First-principles data

We ran HSE06-D3(BJ)//r2SCAN+rVV10 on the reaction O-H* + Hf(NEtMe)4 → O-Hf(NEtMe)3* + HNEtMe (Hf(NEtMe)4 = tetrakis(ethylmethylamido)hafnium) on m-HfO2(-111) with surface hydroxyls present as bridging OH (2.3 nm⁻²) and terminal OH (2.3 nm⁻²) (1.31 nm² surface unit cell) (remark: not checked against measurements) and found that its reaction energy with the products still adsorbed, referenced to the separated reactants is -3.37 eV, its reaction energy from the separated reactants to the separated products is -2.89 eV, its reaction energy including product desorption, relative to the separated reactants, with the surface annealed is -3.14 eV and its energy of desorption of the volatile product is 0.48 eV.